Simulation summary

TaMoAsP [Imm2], +0.75% uniaxial strain along [100]; r2SCAN meta-GGA; unit cell dimension a: 3.334 angstrom; b lattice parameter: 3.367 angstrom; lattice parameter c: 11.38 angstrom; density: 9.956 g/cc; mean nearest-neighbour distance: 2.510 angstrom; shortest Ta nearest-neighbour distance: 2.528 angstrom